N on O's site with added H near the interface of amorphous Al2O3 on β-Ga2O3(-201), interface 1, 1.1 Å deep in β-Ga₂O₃ by HSE06 (remark: one site in one model; shallow levels aren't counted; the passivant doesn't stay bonded at the defect; includes a wider rearrangement of the stack) -> stable charge with the Fermi level at the VBM of β-Ga2O3 2 e, stable charge with the Fermi level at the CBM of β-Ga2O3 0.00 e
ordered Hf₀.₅Zr₀.₅O₂ (Pc), (Hᵢ–W_Hf) defect complex, total magnetic moment 1 μB for q = +2 and 2 μB for q = +1, metastable configuration at q = +1 by r²SCAN (remark: the pair isn't bound at some charges; such values missed their lab check) -> emission width at 0 K (electron capture at charge +2) 0.51 eV